Calculated properties

crystal; case; theory; remark; free-surface segregation energy from a substitutional site in bulk Al₃Sc (negative if bound), solute on the Al₃Sc fracture surface [eV]
ruthenium substituted for scandium at the coincidence-site-lattice (CSL) interface of Al₃Sc(111) and Ti(0001); 1 solute per 0.87 nm², 1:4 surface unit cell match, twist angle 0°, Ti strain -1.6% and -1.6%; r²SCAN; "not checked against measurements; an idealized interface, with no sites tried inside the Ti; the conductor would break within itself first"; -1.22
Cu substituting for Al at the coincidence interface of Al3Sc(111) with N-terminated WC-type TaN(0001); one solute atom per 0.87 nm², matched at 1:4 surface cells, rotated by 0°, TaN strained by -1.6% and -1.6%; r²SCAN; "not checked against measurements; an idealized interface, with no sites tried inside the TaN; the conductor would break within itself first; the fracture surfaces are metastable"; 0.47